First-principles data

| Crystal | Symmetry | Theory | Volume [Å³/atom] |
|---|---|---|---|
| tetragonal Al$_{2}$AuAgSe$_{4}$ | I-4, No. 82 | r2SCAN meta-GGA | 24.4 |
| rhombohedral ZnHf$_{2}$N | R-3m, No. 166 | r2SCAN+D3(BJ)-ATM | 15.3 |
| BaSnF6 | R-3 | DFT (PBEsol) | 14.6 |
| Rh3Co | Pm-3m | PET-OMat-S (machine-learned potential) | 13.4 |